Simulation summary

[GGA-PBEsol] BaIn2O4 [P21/m], Pb substituting for In (site 1 of 2), 1 in 8: substitution energy = 2.10 eV
[r²SCAN] CrRuIr6 [P4/mmm], Co substituting for Ru, 1 in 4: substitution energy = 0.24 eV
[rev-vdW-DF2] InGa4Al3Sb8 [Cm], As substituting for Sb (site 2 of 8), 1 in 24 (remark: doubtful: it includes the strain energy of another functional's geometry): substitution energy = -0.43 eV
[HSE] Cs3CdBr5 [I4/mcm], Al substituting for Cd (Al_Cd), 1 in 4: substitution energy = 1.15 eV
[PET-OMat-S (machine-learned potential)] tetragonal Fe2B [I4/mcm], As substituting for Fe, 1 in 16: substitution energy = 2.03 eV
[optB88-vdW] ordered CdS0.4Se0.4Te0.2 [Cm], I substituting for Te (I_Te), 1 in 4 (remark: doubtful: it includes the strain energy of another functional's geometry): substitution energy = -0.09 eV
[GGA-PBEsol] Sc4Zn [I4/mmm], Cd substituting for Zn (Cd_Zn), 1 in 5: substitution energy = 0.23 eV
[OFR2] δ3-molybdenum mononitride, Ag substituting for Mo (Ag_Mo) (site 1 of 2), 1 in 16: substitution energy = 4.08 eV
[optB88-vdW] Mg2ZnBN3 [P63/mmc], Al substituting for Zn, 1 in 6 (remark: doubtful: it includes the strain energy of another functional's geometry): substitution energy = -0.52 eV
[GGA-PBEsol] CuO [P42/mmc], Ag substituting for Cu, 1 in 16: substitution energy = 1.03 eV
[GGA-PBEsol] orthorhombic CoSe2 [Pnnm], Ni substituting for Co, 1 in 8: substitution energy = 0.24 eV
[r2SCAN+SOC] beta-SrSi2 [I41/amd], Ba substituting for Sr, 1 in 10: substitution energy = 0.18 eV
[r²SCAN] La6RhSb2 [P31m], Sn substituting for Sb, 1 in 6 (remark: doubtful: it includes the strain energy of another functional's geometry): substitution energy = 1.00 eV
[PET-MAD-S 1.6+D3(BJ) (machine-learned potential)] IrPTe [Pbca], Sn substituting for P (Sn_P), 1 in 8: substitution energy = 1.28 eV
[r²SCAN] Sr4Zn3Si [Pmm2], Al substituting for Zn (Al_Zn) (site 1 of 3), 1 in 12: substitution energy = 0.03 eV
[r²SCAN] VW2Si6 [I4/mmm], Mn substituting for vanadium (Mn_V), 1 in 4: substitution energy = 0.73 eV
[WC] Zr3Al2O [P4_132], S substituting for O (S_O), 1 in 4 (remark: doubtful: it includes the strain energy of another functional's geometry): substitution energy = 2.47 eV
[OFR2] CoFe [P-6m2], Ni substituting for Fe, 1 in 18 (remark: doubtful: it includes the strain energy of another functional's geometry): substitution energy = -0.63 eV
[optB88-vdW] Sc3AuIn2 [P4/mmm], Sn substituting for In (Sn_In), 1 in 8 (remark: doubtful: it includes the strain energy of another functional's geometry): substitution energy = -0.26 eV
[HSE] A15 V3Au, As substituting for vanadium (As_V), 1 in 24 (remark: doubtful: it includes the strain energy of another functional's geometry): substitution energy = -0.05 eV
[rVV10] GeBi2Te4 [R-3m], P substituting for Bi, 1 in 8: substitution energy = 1.13 eV
[r2SCAN+rVV10] Ta8Nb2C5 [P-1], Mn substituting for Ta (site 1 of 4), 1 in 16 (remark: doubtful: it includes the strain energy of another functional's geometry): substitution energy = 1.59 eV
[GGA-PBEsol] ordered W0.5Mo0.5STe [R3m], Cr substituting for Mo (Cr_Mo), 1 in 4 (remark: doubtful: it includes the strain energy of another functional's geometry): substitution energy = 0.74 eV
[PET-OMat-S (machine-learned potential)] TaRh [P4/nmm], Sn substituting for Ta (Sn_Ta), 1 in 16: substitution energy = 0.99 eV
[MS0] tetragonal scheelite BVO [I4_1/a], Hf substituting for vanadium (Hf_V), 1 in 4 (remark: doubtful: it includes the strain energy of another functional's geometry): substitution energy = -0.94 eV
[PET-OMat-S (machine-learned potential)] Cd4Zn3Te7 [R3m], Ag substituting for Cd (site 1 of 4), 1 in 12: substitution energy = 0.89 eV
[r2SCAN+SOC] Pd5AuIn3 [P6_3/mcm], Cu substituting for Pd (Cu_Pd) (14-fold site), 1 in 20 (remark: doubtful: it includes the strain energy of another functional's geometry): substitution energy = 0.81 eV
[r²SCAN] rhombohedral Ba2BiTaO6, Ni substituting for Ta (Ni_Ta), 1 in 4: substitution energy = 8.92 eV
[DFT-LDA] InGaZnO4 [R3m], Nb substituting for In, 1 in 4 (remark: doubtful: it includes the strain energy of another functional's geometry): substitution energy = -0.53 eV
[DFT-LDA] L12 FePt3 [Pm-3m], Mg substituting for Fe, 1 in 8 (remark: not the ground state): substitution energy = -2.09 eV
[GGA-PBEsol] YCu2Al3 [P6/mmm], Hg substituting for Al (Hg_Al), 1 in 18: substitution energy = 0.31 eV
[OFR2] Pd2Sn [Pnma], Pb substituting for Sn, 1 in 8 (remark: doubtful: it includes the strain energy of another functional's geometry): substitution energy = 0.88 eV